First-principles data

With r²SCAN+SOC, we obtain for Pt2Sn3(10-11) in R-3c, no. 167 (5.6-Å-thick slab) a density of states within about 0.2 eV of the Fermi energy of 0.446 states/eV per atom.
With LDA, we obtain for Zr3Fe(110) in P4/mmm, no. 123 (4.5-Å-thick slab) a density of states within about 0.2 eV of the Fermi energy of 1.402 states/eV per atom.
With rVV10, we obtain for V2CrS6 in C2/m, no. 12 a density of states within about 0.2 eV of the Fermi energy of 0.522 states/eV per atom, a spin polarization near the Fermi level of -39.86 % and a largest atomic spin magnetic moment of 2.016 μ_B.
With PBEsol, we obtain for the (110) surface of VRu2Ga in Fm-3m (6.3 Å film) a density of states within about 0.2 eV of the Fermi energy of 0.927 states/eV per atom.
With r²SCAN+D3(BJ), we obtain for Zr4CN3 in P4/mmm, no. 123 a density of states within about 0.2 eV of the Fermi energy of 0.289 states/eV per atom.
With BEEF-vdW, we obtain for the (100) face of rubidium copper trichloride (RbCuCl3) in I4/mcm, no. 140 (14.1-Å-thick slab) (remark: doubtful: the k-mesh, or the interpolation on it, may be too coarse) a density of states within about 0.2 eV of the Fermi energy of 0.132 states/eV per atom.
With r2SCAN, we obtain for NiCu(001) in C2/m, no. 12 (3.8-Å-thick slab) a density of states within about 0.2 eV of the Fermi energy of 0.980 states/eV per atom, a spin polarization near the Fermi level of -67.68 % and a largest atomic spin magnetic moment of 0.609 μ_B.
With r²SCAN+SOC, we obtain for La2ScZn(110) in P4mm, no. 99 (5.0-Å-thick slab) a density of states within about 0.2 eV of the Fermi energy of 1.202 states/eV per atom.